monoclinic Ag2PbSSiTe3 [Cm] | r²SCAN+rVV10 (remark: doubtful) | hole conductivity effective mass (directional harmonic mean) 0.422 m₀
monoclinic BIMg2N2 [C2/c] | WC | hole conductivity effective mass (directional harmonic mean) 1.364 m₀